First-principles data

HISS predicts that Na2Ta2SeS3 [P3m1] has a conduction-band effective mass of 0.46 mₑ.